First-principles data

With DFT-r2SCAN, we obtain for a (210)-oriented surface of C15 HfCo2 in Fd-3m a surface energy of 2.63 J/m^2.

With DFT-HSE06, we obtain for orthorhombic Ba3NiO4 in Pnnm a maximum on-site magnetic moment of 1.60 μ_B and a saturation magnetic polarisation Js of 0.15 T.

With DFT-r2SCAN, we obtain for cubic DyP in Fm-3m a density ρ of 7.07 g cm⁻³ and a DOS(EF) of 0.079 per eV per atom. Experimentally, it has a density of 7.107 g/cm³ (X-ray).

Calculations on Th3P4-type La3Te4 with DFT-PBEsol yield a ΔHf of -1.62 eV atom⁻¹.